Calculated properties

Crystal	Functional	Remark	Result
adsorbed MoO(HCl)(NH₂)Cl₂ on β-phase Mo₂N(001) with a mixed Mo–N termination	rev-vdW-DF2	this method missed its lab check	formation energy referenced to solid Mo and gas-phase HCl, NH₃, H₂O and H₂ -6.20 eV
WO adsorbed on W(110)	RPBE//rev-vdW-DF2	the same calculation in rev-vdW-DF2 missed its lab check	energy of formation from W(s), H₂O(g) and H₂(g) 0.19 eV